Simulation summary

We ran DFT (r2SCAN) on the Ca 2p core level of Ca2Ni7 in R-3m (reference: calcium, in space group 225) and found that its binding energy from the Fermi level is 344.44 eV, its binding energy shift is -1.76 eV, its initial state part of the shift is -2.40 eV and its screening part of the shift is 0.63 eV.
When Ni3PdSi4 in P21/m is calculated with DFT (r2SCAN), the highest mode slope is 3.5 cm-1/GPa, the highest mode Gruneisen parameter is 1.47, the least Gruneisen parameter of modes from 50 cm-1 is 1.2 and the bulk modulus is 176 GPa.
We ran DFT (r2SCAN) on Y(SeO3)F in P21/c (remark: without LO-TO splitting) and found that its highest zone-center phonon frequency is 839 cm-1.
When CsLiHgS2 in Cmme (300 K) is calculated with r²SCAN+rVV10, the median speed (heat carriers along the worst direction) is 0.94 km/s and the median lifetime (heat carriers along the worst direction) is 11 ps.